| Compound | Space group | System | Theory | Remark | Result |
|---|---|---|---|---|---|
| Cu2ZnSnTe2Se2 | Fmm2 | electrons | HSE06+SOC | - | Seebeck coefficient at 600 K and a carrier concentration of 1e+18 cm⁻³ -128 μV K⁻¹; Seebeck coefficient at 600 K and a carrier concentration of 1e+19 cm⁻³ -206 μV K⁻¹; Seebeck coefficient at 600 K and a carrier concentration of 1e+20 cm⁻³ -84 μV K⁻¹ |
| AgZnPS4 | I-4 | holes | HSE06+SOC | - | Seebeck coefficient at 600 K and a carrier concentration of 1e+18 cm⁻³ 708 μV K⁻¹; Seebeck coefficient at 600 K and a carrier concentration of 1e+19 cm⁻³ 510 μV K⁻¹; Seebeck coefficient at 600 K and a carrier concentration of 1e+20 cm⁻³ 318 μV K⁻¹; Seebeck coefficient at 600 K and a carrier concentration of 1e+21 cm⁻³ 156 μV K⁻¹ |
| SnGeTe2 | Pm | electrons | r2SCAN+SOC | The undoped crystal's own electrons and holes change the coefficient by 10 μV/K or more up to 10¹⁸ per cm³ at 300 K, up to 10¹⁹ at 600 K and up to 10²⁰ at 900 K, and the second set's often at heavier doping and lower temperature too. Those values, of which some even have their sign reversed, hang on the gap, and on giving electrons and holes the same relaxation time. r2SCAN usually makes a gap too narrow. HSE06 gives these bands a gap of 0.16 eV | Seebeck coefficient at 600 K and a carrier concentration of 1e+19 cm⁻³ -214 μV K⁻¹; Seebeck coefficient at 600 K and a carrier concentration of 1e+20 cm⁻³ -172 μV K⁻¹; Seebeck coefficient at 600 K and a carrier concentration of 1e+21 cm⁻³ -105 μV K⁻¹ |
| CdZnS2 | I-42d | holes | r2SCAN+SOC | - | Seebeck coefficient at 600 K and a carrier concentration of 1e+18 cm⁻³ 690 μV K⁻¹; Seebeck coefficient at 600 K and a carrier concentration of 1e+19 cm⁻³ 492 μV K⁻¹; Seebeck coefficient at 600 K and a carrier concentration of 1e+20 cm⁻³ 298 μV K⁻¹; Seebeck coefficient at 600 K and a carrier concentration of 1e+21 cm⁻³ 125 μV K⁻¹ |
| Rh2CaO4 | #227 | negative charge carriers (e⁻) | r2SCAN+SOC | - | Seebeck coefficient at 600 K and a carrier concentration of 1e+18 cm⁻³ -745 μV K⁻¹; Seebeck coefficient at 600 K and a carrier concentration of 1e+19 cm⁻³ -546 μV K⁻¹; Seebeck coefficient at 600 K and a carrier concentration of 1e+20 cm⁻³ -350 μV K⁻¹; Seebeck coefficient at 600 K and a carrier concentration of 1e+21 cm⁻³ -164 μV K⁻¹ |
| Y2Ba3O6 | #139 | valence-band holes | r2SCAN+SOC | - | Seebeck coefficient at 600 K and a carrier concentration of 1e+18 cm⁻³ 704 μV K⁻¹; Seebeck coefficient at 600 K and a carrier concentration of 1e+19 cm⁻³ 506 μV K⁻¹; Seebeck coefficient at 600 K and a carrier concentration of 1e+20 cm⁻³ 314 μV K⁻¹; Seebeck coefficient at 600 K and a carrier concentration of 1e+21 cm⁻³ 165 μV K⁻¹ |
| LiKSO4 | #159 | valence-band holes | r2SCAN+SOC | - | Seebeck coefficient at 600 K and a carrier concentration of 1e+18 cm⁻³ 827 μV K⁻¹; Seebeck coefficient at 600 K and a carrier concentration of 1e+19 cm⁻³ 628 μV K⁻¹; Seebeck coefficient at 600 K and a carrier concentration of 1e+20 cm⁻³ 430 μV K⁻¹; Seebeck coefficient at 600 K and a carrier concentration of 1e+21 cm⁻³ 232 μV K⁻¹ |
| AuNa2As | #63 | valence-band holes | HSE06+SOC | - | Seebeck coefficient at 600 K and a carrier concentration of 1e+18 cm⁻³ 617 μV K⁻¹; Seebeck coefficient at 600 K and a carrier concentration of 1e+19 cm⁻³ 435 μV K⁻¹; Seebeck coefficient at 600 K and a carrier concentration of 1e+20 cm⁻³ 240 μV K⁻¹; Seebeck coefficient at 600 K and a carrier concentration of 1e+21 cm⁻³ 73 μV K⁻¹ |
| β-V2O5 | - | negative charge carriers (e⁻) | r2SCAN+SOC | - | Seebeck coefficient at 600 K and a carrier concentration of 1e+18 cm⁻³ -674 μV K⁻¹; Seebeck coefficient at 600 K and a carrier concentration of 1e+19 cm⁻³ -475 μV K⁻¹; Seebeck coefficient at 600 K and a carrier concentration of 1e+20 cm⁻³ -280 μV K⁻¹; Seebeck coefficient at 600 K and a carrier concentration of 1e+21 cm⁻³ -111 μV K⁻¹ |
| arsenopyrite-type RhSb2 | - | negative charge carriers (e⁻) | r2SCAN+SOC | The undoped crystal's own electrons and holes change the coefficient by 10 μV/K or more up to 10¹⁹ per cm³ at 300 K, up to 10²⁰ at 600 K and up to 10²⁰ at 900 K, and the second set's often at heavier doping and lower temperature too. Those values hang on the gap, and on giving electrons and holes the same relaxation time. HSE06 gives these bands a gap of 0.14 eV | Seebeck coefficient at 600 K and a carrier concentration of 1e+18 cm⁻³ -9 μV K⁻¹; Seebeck coefficient at 600 K and a carrier concentration of 1e+19 cm⁻³ -45 μV K⁻¹; Seebeck coefficient at 600 K and a carrier concentration of 1e+20 cm⁻³ -213 μV K⁻¹; Seebeck coefficient at 600 K and a carrier concentration of 1e+21 cm⁻³ -123 μV K⁻¹ |
| Ga5AuTe8 | #5 | negative charge carriers (e⁻) | HSE06+SOC | - | Seebeck coefficient at 600 K and a carrier concentration of 1e+18 cm⁻³ -394 μV K⁻¹; Seebeck coefficient at 600 K and a carrier concentration of 1e+19 cm⁻³ -232 μV K⁻¹; Seebeck coefficient at 600 K and a carrier concentration of 1e+20 cm⁻³ -101 μV K⁻¹ |
| AlInMgS4 | #82 | negative charge carriers (e⁻) | HSE06+SOC | - | Seebeck coefficient at 600 K and a carrier concentration of 1e+18 cm⁻³ -432 μV K⁻¹; Seebeck coefficient at 600 K and a carrier concentration of 1e+19 cm⁻³ -240 μV K⁻¹; Seebeck coefficient at 600 K and a carrier concentration of 1e+20 cm⁻³ -86 μV K⁻¹ |
| GaMgAgSe3 | #8 | negative charge carriers (e⁻) | r2SCAN+SOC | The undoped crystal's own electrons and holes change the coefficient by 10 μV/K or more up to 10¹⁸ per cm³ at 900 K, and the second set's often at heavier doping and lower temperature too. Those values hang on the gap, and on giving electrons and holes the same relaxation time. r2SCAN usually makes a gap too narrow. HSE06 gives these bands a gap of 1.30 eV | Seebeck coefficient at 600 K and a carrier concentration of 1e+18 cm⁻³ -352 μV K⁻¹; Seebeck coefficient at 600 K and a carrier concentration of 1e+19 cm⁻³ -171 μV K⁻¹; Seebeck coefficient at 600 K and a carrier concentration of 1e+20 cm⁻³ -66 μV K⁻¹ |
| Rh2O3(III)-type In2O3 | - | negative charge carriers (e⁻) | HSE06+SOC | - | Seebeck coefficient at 600 K and a carrier concentration of 1e+18 cm⁻³ -379 μV K⁻¹; Seebeck coefficient at 600 K and a carrier concentration of 1e+19 cm⁻³ -191 μV K⁻¹; Seebeck coefficient at 600 K and a carrier concentration of 1e+20 cm⁻³ -60 μV K⁻¹ |
| Y3ScO6 | Ia-3 | electrons | HSE06+SOC | - | Seebeck coefficient at 600 K and a carrier concentration of 1e+18 cm⁻³ -527 μV K⁻¹; Seebeck coefficient at 600 K and a carrier concentration of 1e+19 cm⁻³ -330 μV K⁻¹; Seebeck coefficient at 600 K and a carrier concentration of 1e+20 cm⁻³ -150 μV K⁻¹; Seebeck coefficient at 600 K and a carrier concentration of 1e+21 cm⁻³ -41 μV K⁻¹ |
| Ca2GeS3 | Immm | holes | r2SCAN+SOC | - | Seebeck coefficient at 600 K and a carrier concentration of 1e+18 cm⁻³ 694 μV K⁻¹; Seebeck coefficient at 600 K and a carrier concentration of 1e+19 cm⁻³ 496 μV K⁻¹; Seebeck coefficient at 600 K and a carrier concentration of 1e+20 cm⁻³ 298 μV K⁻¹; Seebeck coefficient at 600 K and a carrier concentration of 1e+21 cm⁻³ 104 μV K⁻¹ |